SrAg5 (P6/mmm)
functional: RPBE
remark: not checked against measurements
dimensionless electron–phonon coupling λel-ph: 0.287
transport e-ph coupling strength in the a direction, λtr,a: 0.275
transport electron-phonon coupling strength λtr for current along c: 0.256
Allen-Dynes logarithmic average phonon frequency: 7.81 meV

gaseous InCl2(NEt2), name: dichloro(diethylamido)indium
functional: ωB97M-V//ωB97X-D3(BJ)
remark: not checked against measurements
ionization energy without geometry relaxation: 8.38 eV
E(neutral) − E(anion) with both at the neutral equilibrium geometry: 0.27 eV
electron affinity (adiabatic): 1.78 eV
E(neutral) − E(anion) at the anion's equilibrium geometry: 2.70 eV

the gas-phase dissociative ionization e⁻ + SnFBr3 → SnFBr2 + Br⁺ + 2 e⁻
functional: r2SCAN-D4//ωB97X-D3(BJ)
remark: not checked against measurements
thermochemical threshold Eth(0 K): 14.75 eV

adsorbed Si3H8 on the silicon-terminated (111) surface of CoSi2 already bearing 6.3 CH2CHCH2 per square nanometer, 1.12 nm² surface supercell
functional: rev-vdW-DF2
remark: this method missed its lab check on clean surfaces; the surface itself rearranges; the search may have missed a lower arrangement of the layer
adsorbate binding energy (negative = attractive): -0.46 eV
weakening of adsorption relative to the clean surface (positive if weaker): 0.06 eV

bare amorphous HfO2, tetrakis(ethylmethylamido)hafnium adsorbed, 1.19 nm² cell
functional: transition-state theory on r2SCAN+rVV10
remark: crowded by its periodic images; one patch of a glass that a learned potential made; the adsorbed molecule has a nearly broken bond
activation energy of non-dissociative desorption at 250 °C (Arrhenius): 3.59 eV
base-10 logarithm of the Arrhenius A factor for non-dissociative desorption in s⁻¹ at 250 °C: 22.3
log10 of the rate coefficient for molecular desorption in s⁻¹ at 150 °C: -20.5
log10 of the rate coefficient for molecular desorption in s⁻¹ at 250 °C: -12.3
log10 of the rate coefficient for molecular desorption in s⁻¹ at 350 °C: -6.8
log10 of the rate coefficient for molecular desorption in s⁻¹ at 450 °C: -2.8

molybdenum interstitial in amorphous TiO2, cell average, taking the minimum-energy configuration from each cell
functional: PBEsol on r2SCAN geometries
remark: not checked against measurements; a learned potential made the glass
trap level Et − Ev (5+/6+): 1.92 eV

methylated amorphous SiO2 (a model of SiOCH), with 2.8 Si-CH3 and 1.4 OH per nm², reaction Ru(chd)(CO)3 → Ru(chd)(CO)2* + CO (Ru(chd)(CO)3 = tricarbonyl(1,3-cyclohexadiene)ruthenium) at a full inhibitor layer of bis(dimethylamino)dimethylsilane (bound by SiMe2(NMe2)2 + H* → SiC4H12N* + C2H7N; 0.7 per nm²), 1.45 nm² cell
functional: ωB97M-V//r2SCAN+rVV10
remark: not checked against measurements; one patch of a glass that a learned potential made; the slab may have a lower form
reaction energy to the fully separated products, referenced to the separated reactants: 1.05 eV

gas-phase dissociation Ge(OAc)2⁻ (rearranged) → Ge(OAc) + OAc⁻
functional: ωB97M-V//ωB97X-D3(BJ)
remark: not checked against measurements
fragmentation energy at 0 K: 1.65 eV